At the r2SCAN with spin–orbit coupling level, mobile holes (h⁺) in GaInCu<sub>2</sub>Te<sub>4</sub> in I-4, no. 82 (remark: The undoped crystal's own electrons and holes change the coefficient by 10 μV/K or more up to 10¹⁸ per cm³ at 600 K and up to 10¹⁹ at 900 K, and the second set's often at heavier doping and lower temperature too. Those values, of which some even have their sign reversed, hang on the gap, and on giving electrons and holes the same relaxation time. r2SCAN usually makes a gap too narrow. HSE06 gives these bands a gap of 1.00 eV) shows a thermoelectric power at 900 K and a carrier density of 1e+18 cm⁻³ of -20 μV K⁻¹, a thermoelectric power at 900 K and a carrier density of 1e+19 cm⁻³ of 368 μV K⁻¹, a thermoelectric power at 900 K and a carrier density of 1e+20 cm⁻³ of 225 μV K⁻¹ and a thermoelectric power at 900 K and a carrier density of 1e+21 cm⁻³ of 97 μV K⁻¹.

According to DFT (r2SCAN), Cr<sub>4</sub>InNiSe<sub>8</sub> in F-43m, no. 216 (at a temperature of 600 K) has a cubic anharmonicity of the forces at classical thermal amplitudes as a percentage of the harmonic term of 26, a Γ<sub>4ph</sub> as a percentage of Γ<sub>total</sub> for heat-carrying phonons of 14 and a 100 × κ<sub>C</sub>/(κ<sub>P</sub> + κ<sub>C</sub>) of 6.